Computed values

According to r2SCAN ΔSCF, a Zn atom (with a share of the trapped electrons; neighbours O at 1.93, 2.00 and 2.01 Å; nearest metal In at 2.52 Å; 1.86 Å from the defect) at an O vacancy (charge 0; the missing O was bonded to 3 In and 1 Zn; nearest metals In at 1.7 Å, Zn at 1.9 Å, In at 2.5 Å, In at 2.6 Å and In at 3.2 Å) in amorphous mixed oxide of indium, gallium and zinc in the atomic proportions 2:1:3 (remark: not checked against measurements; a learned potential made the glass; includes a lasting rearrangement of the glass) has a ΔE_B(Zn 2p) with respect to the pristine-film Zn average of 0.02 eV.

At the HSE06 on r2SCAN geometries level, an O atom (bonded to 2 Ga and 1 Zn; 3.47 Å from the defect) at interstitial H (charge +1; as a hydroxyl; nearest metals In at 2.7 Å, In at 2.8 Å, In at 3.0 Å, Ga at 3.2 Å and Ga at 3.3 Å) in InGaZnO4 (amorphous, low density, 5.53 g/cm³) (remark: such values missed their lab check; a learned potential made the glass; includes a lasting rearrangement of the glass) shows a ¹⁷O quadrupolar coupling constant C_Q of 5.78 MHz.

At the hybrid DFT (HSE06) level, interstitial C in beta-Ga2O3 [C2/m] (charge +1, spin 1/2, about C1 symmetry) (remark: this charge is never the stable one) shows a total net spin on carbon atoms of 0.66 electrons, a total net spin on gallium atoms of 0.09 electrons and a total net spin on oxygen atoms of 0.25 electrons.

According to r2SCAN on PBEsol geometries, Cu randomly substituted for Ru in Ru [P63/mmc, No. 194] (concentration of 3.1 per 100 host sites) has a DOS at E_F of 0.81 states/(eV atom).

At the r2SCAN+rVV10 level, the etch step (*Si)(*SiF)SiF2 + F2(g) → (*Si)SiF3 + *SiF2 (F2 breaking the Si-Si chain bond; once the site has reacted with 1 F2) on (110)-oriented silicon in which every top surface atom carries one F atom (computational cell spanning 1.25 nm² in the surface plane) (remark: this method missed its lab check on barriers; a ligand bridges two atoms, which the equation doesn't show; a lower path may exist; for an etchant aimed at that atom, though a free one may go elsewhere; the molecule's second half may instead land elsewhere or escape) shows a reverse barrier height of 7.08 eV.

At the RPBE on r2SCAN geometries level, aluminum diffusing by the vacancy mechanism in Si1 Ti1 [Pnma, No. 62] (on the Si site, paired with a V_Si, axes b < c < a) (remark: not checked against measurements; activation energies built on it missed their lab check) shows an activation energy for migration in the [100] direction of 2.78 eV, an upper-bound activation energy for migration in three dimensions of 2.88 eV and a highest saddle-point energy for solute jumps, relative to the most stable solute–vacancy pair of 2.78 eV.

According to LAK ΔSCF on r2SCAN geometries, an O atom (of a hydroxyl; neighbours In at 2.16 Å (which has 5 O), In at 2.21 Å (6 O); H at 0.971 Å; 0.97 Å from the defect) at interstitial H (charge -1; as a hydroxyl; nearest metals In at 2.8 Å, In at 2.9 Å, Ga at 2.9 Å, In at 3.0 Å and In at 3.1 Å) in amorphous In-Ga oxide (In:Ga = 2:1) (remark: a learned potential made the glass; metals trap two of the electrons, and in HSE06 such forms are almost never as stable as charge +1; includes a lasting rearrangement of the glass; without the cell's charged background, about 0.2 eV higher per unit of positive charge) has a ΔE_B(O 1s) with respect to the pristine-film O average of 1.49 eV.

According to r2SCAN with a full core hole, an O atom (neighbours Zn at 1.95 Å (which has 4 O), Zn at 1.99 Å (4 O), In at 2.14 Å (5 O), In at 2.52 Å (6 O); 3.9 Å from the defect) at an O vacancy (charge +2; the missing O was bonded to 4 In; nearest metals In at 2.3 Å, In at 2.4 Å, In at 2.5 Å, In at 2.8 Å and Zn at 3.4 Å) in amorphous In-Zn mixed oxide with a molar In-to-Zn ratio of 2:1 (spectral broadening 1 eV, measured ZnO peak used as the energy calibration standard) (remark: not checked against measurements; a learned potential made the glass) has an O K-edge absorption cross section at the 1st of 3 peaks of 1.00 Mb, a σ_peak (O K-edge, 2nd of 3 peaks) of 0.73 Mb and an O K-edge NEXAFS cross section at the 3rd of 3 maxima of 0.42 Mb.

At the harmonic transition-state theory on RPBE//rev-vdW-DF2 level, Rh(CH2CHCH2)(CO)2* → Rh(CO)2* + CH2CHCH2* on CO-precovered Rh(211) (7.5 CO/nm²) (1.07 nm² of surface per periodic cell) (remark: the layer rearranges into a higher form than its reference, and a lower one may exist; may be too fast, as any rise to the separated fragments isn't counted) shows a log10 of the reactive sticking probability at 300 °C, assuming no blocking by the layer of -21.2.

According to hybrid DFT (HSE06), B on Si's site next to Mg on Si's site in β-Si3N4 [P63/m] (charge 0, spin 1/2, about C1 symmetry, nucleus: B with 3 N at 1.48 to 1.50 Å, part of the defect, 2.75 Å from the atom with the most spin) (remark: in a test radical the isotropic part was over 25% off the all-electron value) has a principal ¹¹B hyperfine coupling constant of smallest magnitude of -0.51 MHz, a principal ¹¹B hyperfine coupling constant with the second-largest absolute value of -1.05 MHz, a principal ¹¹B hyperfine coupling constant with the largest absolute value of 1.69 MHz and a core spin-polarisation contribution to the ¹¹B Fermi contact term of 0.47 MHz.

At the DD-r2SCAN level, Sn on Hf's site next to interstitial Cu in monoclinic HfO2 [P21/c] (in its lowest form at each charge) (remark: the supercell may bias an open shell's anisotropy; not checked against measurements) shows a min eig(P_ij), elastic dipole tensor, q = +2, E_F − E_VBM = 0 (positive for expansion) of 1.2 eV, a P_2 (principal elastic dipole components ordered P_1 ≤ P_2 ≤ P_3, positive = expansive), q = +2, E_F = E_VBM of 8.9 eV and a P_max(q = +2, E_F = E_VBM), largest eigenvalue of the elastic dipole tensor (positive = expansion) of 13.5 eV.

At the r2SCAN+rVV10 level, the reaction La(NH2)3* → La vacancy + La(NH2)3(g) at a top La atom (originally bonded to 8 Cl) on LaCl3(10-10) facet (simulation cell with a 1.96 nm² cross-section parallel to the surface) (remark: not checked against measurements; a state may be metastable) shows a desorption energy of the volatile etch product of 5.19 eV.